Crystal	Symmetry	Theory	Result
HfAgGe	I4/mmm	DFT (r2SCAN)	CIE L* 75; a* 2; b* 5; C* value in CIELAB color space 5
Ga4La2MgNi3	#115	DFT (r2SCAN)	average net Bader charge per La atom 1.48 e; average net Bader charge per Mg atom 1.48 e; average net Bader charge per Ni atom -0.75 e; average net Bader charge per Ga atom -0.54 e
CaRuSi3	#107	DFT (r2SCAN)	calcium 3d density of states at the Fermi energy per eV per calcium atom 0.26; ruthenium 4d density of states at the Fermi energy per eV per ruthenium atom 0.58; silicon 3p density of states at the Fermi energy per eV per silicon atom 0.24
Be2F6Fe	#15	r²SCAN+U	⟨V_Bader⟩(Be) 1.3 Å³; ⟨V_Bader⟩(Fe) 9.8 Å³; ⟨V_Bader⟩(F) 14.7 Å³
dirubidium peroxide (Rb2O2)	#71	DFT (r2SCAN)	single-crystal elastic constant C11 44.3 GPa; single-crystal elastic constant C12 20.3 GPa; single-crystal elastic constant C13 16.2 GPa; single-crystal elastic constant C22 53.3 GPa; single-crystal elastic constant C23 21.7 GPa; single-crystal elastic constant C33 55.0 GPa
AgLa2Ni3Sb4	#115	DFT (r2SCAN)	minimum Ni–Sb interatomic distance 2.52 Å; minimum Ag–Sb interatomic distance 2.70 Å; minimum La–Sb interatomic distance 3.42 Å
BaAu5In	R-3m	DFT (r2SCAN)	barium 5d density of states at the Fermi energy per eV per barium atom 0.27; gold 5d density of states at the Fermi energy per eV per gold atom 0.078; indium 5s density of states at the Fermi energy per eV per indium atom 0.030; indium 5p density of states at the Fermi energy per eV per indium atom 0.70
CaSn2N2	R-3m	r²SCAN+rVV10	⟨V_Bader⟩(Ca) 11.5 Å³; ⟨V_Bader⟩(Sn) 25.0 Å³; ⟨V_Bader⟩(N) 14.9 Å³